DFT results

| Crystal | Space group | System | Method | Remark | Density of states within about 0.4 eV of the Fermi energy [states/eV per atom] |
|---|---|---|---|---|---|
| Nb3SnS6 | P6_322 | - | r2SCAN+D3(BJ) | - | 0.322 |
| HfW2Sn | P21/m | - | BLYP | - | 0.555 |
| Sr4GaSi3 | Pmm2 | substitutional Al on the Ga site (Al_Ga), 1 of 4 replaced | DFT-PBEsol | doubtful: the average over energy may be far from the value at the Fermi level itself, and can even change the other way | 0.444 |
| MgCuSnS4 | Imma | Bi substituting for Mg, 1 in 4 | DFT (LDA) | - | 0.516 |